Calculated properties

| formula | case | method | remark | result |
|---|---|---|---|---|
| aqueous equilibrium [Bi(SO4)(H2O)6]⁺ + SO4²⁻ ⇌ [Bi(SO4)2(H2O)6]⁻ | ligand, in any protonation state: sulfate | PBE0-D3(BJ)/SMD//B3LYP-D4 with no outer waters | the same calculation in ωB97M-V/SMD missed its lab check; the method's mean absolute error on like measurements is 10.0 log units | log stability constant (log₁₀ K) at 25 °C 10.0 |
| [Pd(C2H7NO)(H2O)2]²⁺ + C2H7NO = [Pd(C2H7NO)2]²⁺ + 2 H2O (aqueous) | ligand, in any protonation state: ethanolamine | r2SCAN-D4/SMD//B3LYP-D4 with no outer waters | the same calculation in ωB97M-V/SMD missed its lab check; the method's mean absolute error on like measurements is 10.1 log units | log stability constant (log₁₀ K) at 25 °C 15.6 |
| aqueous complex formation ([VO(H2O)5]^2+ + C4H4O6^2- = [VO(C4H4O6)(H2O)3] + 2 H2O) | ligand, in any protonation state: L-tartrate | PBE0-D3(BJ)/SMD//B3LYP-D4 with 12 explicit outer waters | the same calculation in ωB97M-V/SMD missed its lab check; the method's mean absolute error on like measurements is 3.3 log units; a structure keeps a stray imaginary mode | log stability constant (log₁₀ K) at 25 °C 10.6 |
| [Hg(C3H4N2)(H2O)5]²⁺ + C3H4N2 = [Hg(C3H4N2)2(H2O)3]²⁺ + 2 H2O (aqueous) | ligand, in any protonation state: imidazole | PBE0-D3(BJ)/SMD//B3LYP-D4 with 12 explicit outer waters | the same calculation in ωB97M-V/SMD missed its lab check; the method's mean absolute error on like measurements is 3.3 log units | log stability constant (log₁₀ K) at 25 °C 10.7 |
| C3H4N2 binding to [Sn(C3H4N2)(H2O)3]²⁺ in water (giving [Sn(C3H4N2)2(H2O)2]²⁺ + H2O) | ligand, in any protonation state: imidazole | ωB97M-V/C-PCM//B3LYP-D4 with no outer waters | the same calculation in ωB97M-V/SMD missed its lab check | log stability constant (log₁₀ K) at 25 °C 5.0 |
| complexation reaction [Cu(C2H3O2)2(H2O)3] + C2H3O2⁻ → [Cu(C2H3O2)3(H2O)2]⁻ + H2O in water | ligand, in any protonation state: acetate | r2SCAN-D4/SMD//B3LYP-D4 with 12 explicit outer waters | the same calculation in ωB97M-V/SMD missed its lab check; the method's mean absolute error on like measurements is 2.9 log units | log stability constant (log₁₀ K) at 25 °C 2.0 |
| complex-formation equilibrium Sc(C3H2O4)(H2O)4⁺ + C3H2O4²⁻ = Sc(C3H2O4)2(H2O)2⁻ + 2 H2O in aqueous medium | ligand, in any protonation state: malonate | ωB97M-V/C-PCM//B3LYP-D4 with no outer waters | the same calculation in ωB97M-V/SMD missed its lab check | log stability constant (log₁₀ K) at 25 °C 25.5 |
| [Rh(H2O)6]³⁺(aq) + NH3(aq) ⇌ [Rh(NH3)(H2O)5]³⁺(aq) + H2O | - | LC-ωPBE-D3(BJ)/SMD//B3LYP-D4 with no outer waters | the same calculation in ωB97M-V/SMD missed its lab check; the method's mean absolute error on like measurements is 10.4 log units | log stability constant (log₁₀ K) at 25 °C 15.4 |
| [La(SO4)(H2O)8]⁺ + SO4²⁻ ⇌ [La(SO4)2(H2O)7]⁻ + H2O (aq) | ligand, in any protonation state: sulfate | ωB97M-V/SMD//B3LYP-D4 with no outer waters | this method missed its lab check; the method's mean absolute error on like measurements is 9.3 log units | log stability constant (log₁₀ K) at 25 °C 7.3; ΔrG⦵(25 °C) -41.5 kJ/mol |
| binding of the C2H4NO2⁻ anion to [La(C2H4NO2)(H2O)8]²⁺ yielding [La(C2H4NO2)2(H2O)5]⁺ + 3 H2O in water | ligand, in any protonation state: glycinate | LC-ωPBE-D3(BJ)/SMD//B3LYP-D4 with no outer waters | the same calculation in ωB97M-V/SMD missed its lab check; the method's mean absolute error on like measurements is 10.4 log units | log stability constant (log₁₀ K) at 25 °C 11.2 |
| the aqueous equilibrium [Sn(C3H2O4)(H2O)2] + C3H2O4²⁻ ⇌ [Sn(C3H2O4)2]²⁻ + 2 H2O | ligand, in any protonation state: malonate | ωB97M-V/SMD//B3LYP-D4 with 12 explicit outer waters | this method missed its lab check; the method's mean absolute error on like measurements is 2.5 log units | log stability constant (log₁₀ K) at 25 °C 3.5; ΔrG⦵(25 °C) -20.2 kJ/mol |
| displacement of 2 H2O from aqueous [Ce(H2O)8]³⁺ by one C2H4NO2⁻ anion to form [Ce(C2H4NO2)(H2O)6]²⁺ | ligand, in any protonation state: acetohydroxamate | ωB97M-V/C-PCM//B3LYP-D4 with no outer waters | the same calculation in ωB97M-V/SMD missed its lab check | log stability constant (log₁₀ K) at 25 °C 25.4 |
| complexation of [Mo(H2O)6]³⁺ by C2H4O7P2⁴⁻ in aqueous solution, forming [Mo(C2H4O7P2)(H2O)4]⁻ and releasing 2 H2O | ligand, in any protonation state: 1-hydroxyethane-1,1-diphosphonate | PBE0-D3(BJ)/SMD//B3LYP-D4 with 12 explicit outer waters | the same calculation in ωB97M-V/SMD missed its lab check; the method's mean absolute error on like measurements is 3.3 log units | log stability constant (log₁₀ K) at 25 °C 23.2 |
| aqueous complex formation ([Ba(H2O)9]^2+ + C2H4NO2^- = [Ba(C2H4NO2)(H2O)8]^+ + H2O) | ligand, in any protonation state: glycinate | LC-ωPBE-D3(BJ)/SMD//B3LYP-D4 with no outer waters | the same calculation in ωB97M-V/SMD missed its lab check; the method's mean absolute error on like measurements is 10.4 log units | log stability constant (log₁₀ K) at 25 °C 2.7 |
| complexation of [Au(H2O)4]³⁺ by C10H12N2O8⁴⁻ in aqueous solution, forming [Au(C10H13N2O8)(OH)]⁻ and releasing 3 H2O | ligand, in any protonation state: ethylenediaminetetraacetate | PBE0-D3(BJ)/SMD//B3LYP-D4 with 12 explicit outer waters | the same calculation in ωB97M-V/SMD missed its lab check; the method's mean absolute error on like measurements is 3.3 log units | log stability constant (log₁₀ K) at 25 °C 41.6 |
| aqueous complex formation ([Ge(H2O)4]^2+ + C2O4^2- = [Ge(C2O4)(H2O)] + 3 H2O) | ligand, in any protonation state: oxalate | PBE0-D3(BJ)/SMD//B3LYP-D4 with 12 explicit outer waters | the same calculation in ωB97M-V/SMD missed its lab check; the method's mean absolute error on like measurements is 3.3 log units | log stability constant (log₁₀ K) at 25 °C 12.2 |
| binding of the C2H3O2⁻ anion to [La(C2H3O2)(H2O)8]²⁺ yielding [La(C2H3O2)2(H2O)5]⁺ + 3 H2O in water | ligand, in any protonation state: acetate | r2SCAN-D4/SMD//B3LYP-D4 with 12 explicit outer waters | the same calculation in ωB97M-V/SMD missed its lab check; the method's mean absolute error on like measurements is 2.9 log units | log stability constant (log₁₀ K) at 25 °C 2.8 |
| the aqueous equilibrium [Pd(SO4)(H2O)3] + SO4²⁻ ⇌ [Pd(SO4)2(H2O)2]²⁻ + H2O | ligand, in any protonation state: sulfate | LC-ωPBE-D3(BJ)/SMD//B3LYP-D4 with no outer waters | the same calculation in ωB97M-V/SMD missed its lab check; the method's mean absolute error on like measurements is 10.4 log units | log stability constant (log₁₀ K) at 25 °C 9.5 |
| [Ti(H2O)6]³⁺(aq) + NH2OH(aq) ⇌ [Ti(NH2OH)(H2O)5]³⁺(aq) + H2O | ligand, in any protonation state: hydroxylamine | PBE0-D3(BJ)/SMD//B3LYP-D4 with 12 explicit outer waters | the same calculation in ωB97M-V/SMD missed its lab check; the method's mean absolute error on like measurements is 3.3 log units | log stability constant (log₁₀ K) at 25 °C 4.2 |
| the aqueous equilibrium [Cu(CN)2(H2O)]⁻ + CN⁻ ⇌ [Cu(CN)3]²⁻ + H2O | ligand, in any protonation state: cyanide | ωB97M-V/C-PCM//B3LYP-D4 with no outer waters | the same calculation in ωB97M-V/SMD missed its lab check | log stability constant (log₁₀ K) at 25 °C 5.3 |
| solution-phase equilibrium SO4²⁻ + [VO(H2O)5]²⁺ ⇌ [VO(SO4)(H2O)4]⁰ + H2O (solvent: water) | ligand, in any protonation state: sulfate | r2SCAN-D4/SMD//B3LYP-D4 with no outer waters | the same calculation in ωB97M-V/SMD missed its lab check; the method's mean absolute error on like measurements is 10.1 log units | log stability constant (log₁₀ K) at 25 °C 17.0 |
| CuBr(H2O)3(aq) + Br⁻ = CuBr2⁻ + 3 H2O | - | ωB97M-V/SMD//B3LYP-D4 with 12 explicit outer waters plus a DLPNO-CCSD(T) correction found without them | the same calculation in ωB97M-V/SMD missed its lab check; the method's mean absolute error on like measurements is 2.3 log units | log stability constant (log₁₀ K) at 25 °C 6.0 |
| complexation reaction [Ag(C2H2N3)(H2O)] + C2H2N3⁻ → [Ag(C2H2N3)2]⁻ + H2O in water | ligand, in any protonation state: 1,2,4-triazole | PBE0-D3(BJ)/SMD//B3LYP-D4 with no outer waters | the same calculation in ωB97M-V/SMD missed its lab check; the method's mean absolute error on like measurements is 10.0 log units | log stability constant (log₁₀ K) at 25 °C 10.8 |